We ran PBEsol on HSE06 geometries on an N vacancy (charge +3; 0.6 Å into the GaN from the interface; nearest its centre are O at 0.3 Å, Ga at 2.0 Å and Ga at 2.0 Å) in a stack of (1$\bar{1}$00) GaN capped with SiO$_2$ (remark: atoms' shifts narrowly missed their lab check; one small model of the interface; includes a wider rearrangement of the stack; atoms move off their sites) and found that its defect-induced initial-state O 1s CLS of a single atom at 0.3 Å from the centre of the defect is 2.92 eV, its change in Ga 2p binding energy on introducing the defect (initial-state model, single atom, lower in value of 2 kinds of site 2.0 Å from the defect centre) is 1.23 eV, its defect-induced Ga 2p BE shift without final-state effects (one atom 2.0 Å from the defect center, higher signed value of the 2 site types there) is 2.21 eV, its defect-induced initial-state Ga 2p CLS of a single atom at 2.1 Å from the centre of the defect is 1.05 eV, its defect-induced initial-state O 1s CLS of a single atom at 2.9 Å from the centre of the defect is 2.71 eV and its defect-induced initial-state Si 2p CLS of a single atom at 3.0 Å from the centre of the defect is 3.26 eV.
When interstitial N (1.4 Å outside the electrode's outer plane; nearest its centre are N at 0.0 Å, Ti at 2.1 Å and Hf at 2.1 Å) in a stack of monoclinic HfO2(001) between TiN(111) electrodes is calculated with PBEsol on r2SCAN geometries (remark: atoms' shifts narrowly missed their lab check; one small model of the interface), the change in O 1s binding energy on introducing the defect (initial-state model, single atom, lower in value of 2 kinds of site 2.8 Å from the defect centre) is -0.17 eV, the defect-induced O 1s BE shift without final-state effects (one atom 2.8 Å from the defect center, higher signed value of the 2 site types there) is 0.04 eV, the defect-induced initial-state O 1s CLS of a single atom at 2.9 Å from the centre of the defect is -0.05 eV, the defect-induced initial-state N 1s CLS of a single atom at 3.0 Å from the centre of the defect is 0.02 eV, the defect-induced initial-state O 1s CLS of a single atom at 3.0 Å from the centre of the defect is -0.10 eV and the defect-induced initial-state Hf 4f CLS of a single atom at 3.1 Å from the centre of the defect is 0.16 eV.
When a C dangling bond (backed by three Si, a C adatom over a second-layer C) with N in place of the C (charge 0; 0.3 Å into the amorphous SiO2 from the interface at the Si face (0001) of 4H-SiC; nearest its centre are N at 0.0 Å, Si at 1.8 Å and Si at 1.8 Å) in a stack of SiO2 on the polar faces of 4H-SiC is calculated with PBEsol on HSE06 geometries (remark: atoms' shifts narrowly missed their lab check; one small model of the interface; atoms move off their sites), the defect-induced O 1s BE shift without final-state effects (one atom 3.5 Å from the defect center, higher signed value of the 2 site types there) is -0.07 eV, the defect-induced initial-state Si 2p CLS of a single atom at 3.6 Å from the centre of the defect is 0.56 eV, the change in O 1s binding energy on introducing the defect (initial-state model, single atom, lower in value of 2 kinds of site 3.7 Å from the defect centre) is -0.24 eV, the defect-induced O 1s BE shift without final-state effects (one atom 3.7 Å from the defect center, higher signed value of the 2 site types there) is -0.17 eV, the change in C 1s binding energy on introducing the defect (initial-state model, single atom, lower in value of 2 kinds of site 3.7 Å from the defect centre) is 0.04 eV and the defect-induced C 1s BE shift without final-state effects (one atom 3.7 Å from the defect center, higher signed value of the 2 site types there) is 0.10 eV.
When a Si dangling bond (backed by three O) with added OH (charge 0; 4.5 Å into the amorphous SiO2 from the interface; nearest its centre are O at 0.5 Å, H at 1.0 Å and Si at 1.3 Å) in a stack of SiO2 on Si(110) is calculated with PBEsol on HSE06 geometries (remark: atoms' shifts narrowly missed their lab check; one small model of the interface), the defect-induced initial-state O 1s CLS of a single atom at 3.7 Å from the centre of the defect is -0.04 eV, the change in Si 2p binding energy on introducing the defect (initial-state model, single atom, lower in value of 2 kinds of site 3.9 Å from the defect centre) is -0.08 eV, the defect-induced Si 2p BE shift without final-state effects (one atom 3.9 Å from the defect center, higher signed value of the 2 site types there) is 0.18 eV, the defect-induced initial-state O 1s CLS of a single atom at 3.9 Å from the centre of the defect is 0.09 eV, the defect-induced initial-state Si 2p CLS of a single atom at 4.0 Å from the centre of the defect is -0.06 eV and the defect-induced initial-state O 1s CLS of a single atom at 4.0 Å from the centre of the defect is -0.08 eV.
We ran PBEsol on HSE06 geometries on Sn on Zn's site with added H (charge +1; 6.2 Å into the amorphous InGaZn4O7 from the interface; nearest its centre are O at 1.4 Å, O at 1.6 Å and H at 1.7 Å) in a stack of a-Al$_2$O$_3$ on a-InGaZn$_4$O$_7$ (remark: atoms' shifts narrowly missed their lab check; one small model of the interface; includes a wider rearrangement of the stack) and found that its defect-induced initial-state O 1s CLS of a single atom at 1.4 Å from the centre of the defect is 0.62 eV, its defect-induced initial-state O 1s CLS of a single atom at 1.6 Å from the centre of the defect is 0.73 eV, its defect-induced initial-state Zn 2p CLS of a single atom at 2.2 Å from the centre of the defect is 0.58 eV, its defect-induced initial-state O 1s CLS of a single atom at 2.6 Å from the centre of the defect is 0.94 eV, its defect-induced initial-state Zn 2p CLS of a single atom at 2.8 Å from the centre of the defect is 0.40 eV and its defect-induced initial-state Zn 2p CLS of a single atom at 2.9 Å from the centre of the defect is 0.51 eV.
We ran PBEsol on HSE06 geometries on interstitial H (charge +1; 1.7 Å into the amorphous SiO2 from the interface; nearest its centre are H at 0.0 Å, O at 1.0 Å and O at 1.8 Å) in a stack of monoclinic HfO$_2$(001) film on an amorphous SiO$_2$ substrate (remark: atoms' shifts narrowly missed their lab check; one small model of the interface) and found that its defect-induced initial-state O 1s CLS of a single atom at 1.0 Å from the centre of the defect is 2.29 eV, its defect-induced initial-state O 1s CLS of a single atom at 1.8 Å from the centre of the defect is 0.98 eV, its defect-induced initial-state Si 2p CLS of a single atom at 2.3 Å from the centre of the defect is 0.99 eV, its defect-induced initial-state O 1s CLS of a single atom at 2.5 Å from the centre of the defect is 0.52 eV, its change in Si 2p binding energy on introducing the defect (initial-state model, single atom, lower in value of 2 kinds of site 2.7 Å from the defect centre) is 0.54 eV and its defect-induced Si 2p BE shift without final-state effects (one atom 2.7 Å from the defect center, higher signed value of the 2 site types there) is 0.60 eV.